* cubic LuRu3C (Pm-3m, cubic): GGA-PBEsol DOS within ~0.2 eV of EF 0.724 states/eV per atom
* hexagonal Mo2GeSn (P-6m2, hexagonal), at p = 4 GPa: GGA-PBE mass per unit volume 9.242 g/cc, ⟨dNN⟩ 2.615 Å, Mo-site bond length averaged over the 4 nearest neighbours 2.615 Å